Calculated properties

| Formula | Space group | Theory | Bulk elastic modulus [GPa] |
|---|---|---|---|
| tetragonal MgCu$_{4}$P$_{2}$ | P4$_{2}$/mnm, no. 136 | PET-OMAD-S (machine-learned potential) | 117 |
| tetragonal CsHI$_{2}$ | I4/mcm, no. 140 | DFT-PBEsol | 9 |
| cubic Cd$_{4}$LaY | F$\bar{4}$3m, no. 216 | HSE03 | 55 |
| trigonal In$_{6}$N$_{2}$P$_{3}$As | P3m1, no. 156 | PET-MAD-S 1.6 (machine-learned potential) | 77 |